At the HISS level, a 2D form of Mo2SSe2Te (remark: doubtful) shows an ionisation energy of 5.97 eV.
According to DFT (LDA), a 2D form of CdPSe2S in C2/m, #12 (1 layer) has an ionisation energy of 5.78 eV.